DFT results

With r2SCAN meta-GGA, we obtain for an In dangling bond (backed by two P and one O) with Si in place of the In near the interface of Al2O3 on In-terminated InP(001) (depth 0.3 Å in InP from interface 2, between its lower cation-terminated (001) face and Al$_2$O$_3$) (remark: one site in one model; the defect moves or rebonds away from this site; not checked against measurements) a passivation reaction energy (negative if exothermic) exchanging atoms with Si and tetragonal In (Fermi level at mid-gap of InP) of 0.02 eV.